Computed values

Task: estimate the r²SCAN+rVV10 result for the reaction Cd(NMe2)* + F* → Cd vacancy + CdF(NMe2)(g) at a top Cd atom (originally bonded to 7 F) on CdF2(111) facet (1.50 nm² cell) (remark: not checked against measurements; a state may be metastable).
Answer: desorption energy (E_des) of the etch product 4.38 eV

Task: estimate the ωB97M-V//r²SCAN+rVV10 result for the reaction Sr(py)2* + 2 F* → Sr vacancy + SrF2(py)2(g) (py = pyridine) at a top Sr atom (originally bonded to 7 F) on SrF2(111) facet (1.29 nm² cell) (remark: not checked against measurements; a state may be metastable; crowded by its periodic images).
Answer: desorption energy (E_des) of the etch product 6.02 eV